{"compound": "ordered AlAs0.75P0.25", "space_group": "P-43m", "method": "SCAN", "minimum optical phonon frequency ω_min at the Γ point (imaginary modes negative) [1/cm]": 106.1}
{"compound": "ordered Ca3Sn0.5Ge0.5O", "space_group": "P4/mmm", "method": "PBE+D3(BJ)", "minimum optical phonon frequency ω_min at the Γ point (imaginary modes negative) [1/cm]": 54.26}
{"compound": "GeSi3", "space_group": "P3m1", "system": "+1% biaxial strain in the (10-10) plane", "method": "Tersoff (force field)", "minimum optical phonon frequency ω_min at the Γ point (imaginary modes negative) [1/cm]": 144.9}
{"compound": "rhombohedral germanium telluride", "system": "+0.8% (0001) biaxial strain", "method": "PBEsol", "minimum optical phonon frequency ω_min at the Γ point (imaginary modes negative) [1/cm]": 68.00}
{"compound": "α-Zr", "space_group": "P63/mmc", "system": "+1% uniaxial strain along [0001], other dimensions held", "method": "PET-OMAD-S (machine-learned potential)", "minimum optical phonon frequency ω_min at the Γ point (imaginary modes negative) [1/cm]": 66.93}
{"compound": "lonsdaleite (carbon)", "method": "rSCAN", "minimum optical phonon frequency ω_min at the Γ point (imaginary modes negative) [1/cm]": 542.9}
{"compound": "Ba2OTe", "space_group": "R-3m", "system": "+1.5% (11-20) biaxial strain", "method": "PBE", "minimum optical phonon frequency ω_min at the Γ point (imaginary modes negative) [1/cm]": -60.27, "relative permittivity εr (electronic contribution, averaged over directions)": 6.000, "mean long-wavelength refractive index": 2.450}
{"compound": "TiTaW2Co12", "space_group": "Amm2", "method": "EAM (force field)", "minimum optical phonon frequency ω_min at the Γ point (imaginary modes negative) [1/cm]": 65.47}
{"compound": "ordered Ge0.4Si0.6O2", "space_group": "C2", "method": "MACE-MPA-0 (machine-learned potential)", "minimum optical phonon frequency ω_min at the Γ point (imaginary modes negative) [1/cm]": 34.22}
{"compound": "ordered ZnS0.5Se0.5", "space_group": "P-4m2", "system": "+0.75% (110) biaxial strain", "method": "PBE", "minimum optical phonon frequency ω_min at the Γ point (imaginary modes negative) [1/cm]": 79.02, "relative permittivity εr (electronic contribution, averaged over directions)": 6.630, "mean long-wavelength refractive index": 2.575}
{"compound": "Pd3Ni3Mg2N2", "space_group": "P4mm", "method": "MACE-MPA-0 (machine-learned potential)", "remark": "doubtful: it relaxed to a cell whose proportions differ from the given one's by over 8%", "minimum optical phonon frequency ω_min at the Γ point (imaginary modes negative) [1/cm]": 28.43}
{"compound": "ordered Cd2Ge0.5Si0.5O4", "space_group": "I-4", "method": "MACE-MPA-0 (machine-learned potential)", "minimum optical phonon frequency ω_min at the Γ point (imaginary modes negative) [1/cm]": 55.08}
{"compound": "ordered Ga0.5Al0.5P", "space_group": "P-4m2", "system": "+2.4% (110) biaxial strain, out-of-plane dimension fixed", "method": "PBEsol", "minimum optical phonon frequency ω_min at the Γ point (imaginary modes negative) [1/cm]": 124.1, "relative permittivity εr (electronic contribution, averaged over directions)": 9.717}
{"compound": "delta-AuSn", "space_group": "P6_3/mmc", "system": "-1% uniaxial deformation along [11-20]", "method": "PBEsol", "minimum optical phonon frequency ω_min at the Γ point (imaginary modes negative) [1/cm]": 53.58}
{"compound": "In2GaP3", "space_group": "Imm2", "method": "PBEsol", "minimum optical phonon frequency ω_min at the Γ point (imaginary modes negative) [1/cm]": 66.12}
{"compound": "MgCu3O4", "space_group": "P3m1", "method": "PET-OMat-S (machine-learned potential)", "minimum optical phonon frequency ω_min at the Γ point (imaginary modes negative) [1/cm]": 54.81}